## Mn5FeGa2 (P-4m2)
DFT-r2SCAN results
net magnetic moment: 0.37 μB per atom

## CsIr5S8 (C2/m)
DFT-r2SCAN results
net magnetic moment: 0.00 μB per atom